First-principles data

alpha-gallium orthophosphate in No. 152, under biaxial strain of +1.5% in the (0001) plane by GGA-PBE -> lattice parameter a 5.085 Å, length of lattice vector c 11.17 Å, density 3.280 g cm⁻³, ⟨d$_{NN}$⟩ 1.596 Å, shortest P nearest-neighbour distance 1.547 Å, first-shell P bond distance (max.) 1.548 Å [measured: unstrained GaPO4 (α-quartz homeotype, P3121): a = 4.901, c = 11.048 Å (single crystal, 298 K), density 3.57 g/cm³ (single crystal, 298 K)]
K$_{6}$IrCrF$_{12}$ in No. 166, under 8 GPa by LDA -> net magnetic moment μ 0.15 μ_B/atom
antiperovskite Rh3ErC by GGA-PBEsol (remark: doubtful: the run may have ended in a false, metastable or unconverged electronic or spin state) -> net magnetic moment μ 0.56 μ_B/atom
RuAl$_{2}$Co in No. 225, under 15 GPa by AM05 -> mean density of states in a window of roughly ±0.2 eV centred on E$_{F}$ 0.485 states/eV per atom, avg. Fermi velocity v$_{F}$ 4.882 10⁵ m/s